Calculated properties

compound & system & functional & remark & log10[uptake rate on Ru(0001) / uptake rate on Ta$_{2}$O$_{5}$] at 150 °C & log10[uptake rate on Ru(0001) / uptake rate on Ta$_{2}$O$_{5}$] at 250 °C & log10[uptake rate on Ru(0001) / uptake rate on Ta$_{2}$O$_{5}$] at 350 °C \\
\hline
pristine Ru(0001) compared to a-Ta$_{2}$O$_{5}$ with a surface OH density of 4.7 per nm² & initial uptake of bis(ethylcyclopentadienyl)ruthenium after the inhibitor aniline (100 Pa; a full layer wherever it stays), precursor partial pressure 10 Pa & transition-state theory on rev-vdW-DF2//r2SCAN+rVV10 (no better than guessing on published processes) & this method missed its lab check on sticking probabilities; first steps on ideal surfaces, not a film's selectivity; one patch of a glass that a learned potential made; the slab has a lower form; this approach missed its lab check on selectivity; uptake on Ru(0001) may be too high; uptake on Ta2O5 is rough & 45.0 & 37.6 & 32.4 \\